{"formula": "KCl", "case": "Kᵢ×, 32-atom cell, Cl-rich growth conditions", "xc": "GGA-PBE", "remark": "doubtful", "formation energy [eV]": 6.53}
{"formula": "Zr2Fe", "sg": "I4/mcm", "case": "neutral H interstitial, 24-atom cell, Zr-rich", "xc": "r²SCAN", "formation energy [eV]": -0.38}
{"formula": "Sr₂TiRuO₆", "sg": "I4/m", "case": "Ti_{Sr}×, 30-atom supercell, referenced to the pure elements", "xc": "SevenNet-l3i5 (machine-learned potential)", "formation energy [eV]": 1.16}
{"formula": "BaSrZrNbO6", "sg": "F-43m", "case": "neutral Zr-on-Sr antisite, 40-atom cell, from the pure elements", "xc": "GGA-PBE", "remark": "doubtful: it includes the strain energy of another functional's geometry", "formation energy [eV]": 5.60}
{"formula": "Cr₂F₅", "sg": "C2/c", "case": "Cuᵢ×, 28-atom cell, Cr-rich growth conditions", "xc": "r²SCAN", "remark": "doubtful", "formation energy [eV]": 3.08}
{"formula": "BiSb3Te6", "sg": "Cm", "case": "neutral Te vacancy (site 3 of 6), 30-atom cell, from the pure elements", "xc": "PET-OMat-S (machine-learned potential)", "remark": "doubtful: it includes the strain energy of another functional's geometry", "formation energy [eV]": 1.34}
{"formula": "LaZn₃Si₂", "sg": "P6/mmm", "case": "V_{La}×, 36-atom supercell, referenced to the pure elements", "xc": "GGA-PBEsol", "formation energy [eV]": 3.53}
{"formula": "Hf₃TaTi₄Si₈", "sg": "Pm", "case": "Taᵢ×, 32-atom supercell, referenced to the pure elements", "xc": "PET-OMat-S (machine-learned potential)", "formation energy [eV]": 5.04}
{"formula": "Cd₆S₃Se₂Te", "sg": "Cm", "case": "Teᵢ×, 36-atom supercell, referenced to the pure elements", "xc": "PET-OMAD-S (machine-learned potential)", "formation energy [eV]": 1.87}
{"formula": "4H-Ge", "case": "Liᵢ×, 32-atom supercell, referenced to the pure elements", "xc": "r²SCAN", "remark": "doubtful: it includes the strain energy of another functional's geometry", "formation energy [eV]": -0.12}
{"formula": "A15 V3Si", "sg": "Pm-3n", "case": "neutral Si-on-V antisite, 32-atom cell, Si-rich", "xc": "PET-MAD-S 1.6 (machine-learned potential)", "formation energy [eV]": -0.32}
{"formula": "Ba3Al2TiO8", "sg": "Cm", "case": "neutral O vacancy (site 8 of 8), 28-atom cell, from the pure elements", "xc": "RPBE", "remark": "doubtful: it includes the strain energy of another functional's geometry", "formation energy [eV]": 5.33}
{"formula": "TaRu3", "sg": "Pm-3m", "case": "neutral Ta vacancy, 32-atom cell, Ta-rich", "xc": "r²SCAN", "remark": "doubtful: it includes the strain energy of another functional's geometry", "formation energy [eV]": 4.28}
{"formula": "trigonal Te", "case": "V_{Te}×, 27-atom supercell, referenced to the pure elements", "xc": "GGA-PBE", "remark": "doubtful", "formation energy [eV]": 0.73, "expt.": "Te (P3121): vacancy formation energy 0.8 eV (single crystal, approximate, from quenched-in acceptor concentration attributed to vacancies, quenching)"}
{"formula": "TiNbAl₆", "sg": "Cmmm", "case": "Nb_{Ti}×, 48-atom supercell, referenced to the pure elements", "xc": "GGA-PBEsol", "remark": "doubtful: it includes the strain energy of another functional's geometry", "formation energy [eV]": -0.07}
{"formula": "PdNiSi₂", "sg": "Pmn2₁", "case": "V_{Si}× (site 2 of 2), 32-atom supercell, referenced to the pure elements", "xc": "GGA-PBEsol", "formation energy [eV]": 1.22}
{"formula": "CsKF₂", "sg": "P4/mmm", "case": "V_{Cs}×, 32-atom supercell, referenced to the pure elements", "xc": "GGA-PBEsol", "formation energy [eV]": 5.35}
{"formula": "ZrNi₄Zn", "sg": "F-43m", "case": "V_{Zr}×, 24-atom supercell, referenced to the pure elements", "xc": "r²SCAN", "remark": "doubtful: it includes the strain energy of another functional's geometry", "formation energy [eV]": 3.95}
{"formula": "Mo₄S₅Se₃", "sg": "Pm", "case": "Se_{S}× (site 1 of 5), 24-atom supercell, referenced to the pure elements", "xc": "vdW-DF-cx", "remark": "doubtful: it includes the strain energy of another functional's geometry", "formation energy [eV]": 0.55}
{"formula": "β-Ti₃Au", "sg": "Pm-3n", "case": "V_{Ti}×, 32-atom cell, Ti-rich growth conditions", "xc": "MACE-MPA-0 (machine-learned potential)", "formation energy [eV]": 2.14}
{"formula": "Cd₃SSe₂", "sg": "I-4m2", "case": "Cdᵢ×, 30-atom supercell, referenced to the pure elements", "xc": "GGA-PBE", "remark": "doubtful: it includes the strain energy of another functional's geometry", "formation energy [eV]": 2.33}
{"formula": "Co3NiSi8", "sg": "Cmmm", "case": "neutral Co vacancy (site 1 of 2), 24-atom cell, from the pure elements", "xc": "GGA-PBEsol", "formation energy [eV]": 2.83}
{"formula": "TaMoS₂Se₂", "sg": "P3m1", "case": "Se_{Mo}×, 24-atom supercell, referenced to the pure elements", "xc": "optB88-vdW", "remark": "doubtful: it includes the strain energy of another functional's geometry", "formation energy [eV]": 5.46}
{"formula": "BiSbTe₃", "case": "Bi_{Te}× (next to 2 Bi and 1 Sb) in a sheet, 20-atom supercell, referenced to the pure elements", "xc": "GGA-PBEsol", "formation energy [eV]": 1.03}
{"formula": "Sc₇InN₈", "sg": "Cmmm", "case": "Fᵢ×, 32-atom supercell, referenced to the pure elements", "xc": "SevenNet-0+D3(BJ) (machine-learned potential)", "formation energy [eV]": -0.25}
{"formula": "Na3AlP2", "sg": "C2/c", "case": "neutral Na vacancy (6-fold site), 24-atom cell, from the pure elements", "xc": "PET-OMat-S (machine-learned potential)", "formation energy [eV]": 1.45}
{"formula": "SnSi₃CGe₃", "sg": "R3m", "case": "Cuᵢ×, 32-atom supercell, referenced to the pure elements", "xc": "GGA-PBE", "formation energy [eV]": 0.35}
{"formula": "Si-II", "case": "Siᵢ×, 32-atom supercell, referenced to the pure elements", "xc": "PET-OMAD-S (machine-learned potential)", "formation energy [eV]": 1.73}
{"formula": "BeTa2", "sg": "I4/mcm", "case": "neutral Be-on-Ta antisite, 24-atom cell, Ta-rich", "xc": "PET-OMAD-S (machine-learned potential)", "formation energy [eV]": 2.06}
{"formula": "zincblende CdS", "sg": "F-43m", "case": "V_{S}×, 32-atom cell, Cd-rich growth conditions", "xc": "MACE-MPA-0+D3(BJ) (machine-learned potential)", "formation energy [eV]": 1.43}
{"formula": "NaLiNb2O6", "sg": "R3", "case": "neutral Na interstitial, 40-atom cell, from the pure elements", "xc": "PW91", "remark": "doubtful: it includes the strain energy of another functional's geometry", "formation energy [eV]": 0.60}
{"formula": "BaAl₄", "sg": "I4/mmm", "case": "V_{Ba}×, 45-atom cell, Al-rich growth conditions", "xc": "PET-OMAD-S (machine-learned potential)", "formation energy [eV]": 1.85}